Calculated properties

gas-phase dissociative ionization e⁻ + SnMe2(OMe)2 → SnMe2(OMe)⁺ + OCH3 + 2 e⁻
functional: B2GP-PLYP-D3(BJ)//ωB97X-D3(BJ)
remark: not checked against measurements
thermochemical threshold at 0 K: 9.95 eV

the aqueous reaction H3PO4 + Si(OH)2(NHSiH3)2 → SiH3(NH2) + Si(OH)2(NHSiH3)(OP(O)(OH)2), undissociated molecules at 1 mol/L in pure water, no explicit solvent
functional: ωB97M-V/SMD//B3LYP-D4
remark: checked against only a few measurements
free energy of reaction ΔG<sub>r</sub> (T = 25 °C): -31.6 kJ mol⁻¹
ΔE<sub>elec</sub> of reaction: -40.6 kJ mol⁻¹